Calculated properties

At the RPBE level, Al at the Σ11 (113)[1-10] symmetric tilt grain boundary in fcc Rh (one solute atom per 0.84 nm²) (remark: the same calculation in r2SCAN missed its lab check) shows a ΔE_seg for the most stable segregation site, bulk Rh substitutional reference (negative = attractive) of -0.10 eV.